First-principles data

compound  space group  system  experiment  functional  result
PbO  Pmn21  on the lattice of SnO  unstrained PbO (phase not stated): band gap 2.8 eV  r2SCAN0  calculated band gap 3.40 eV
cubic V3Al2N  P4132  +1% isotropic strain within the (001) plane  -  DFT (r2SCAN)  volume 12.1 Å³/atom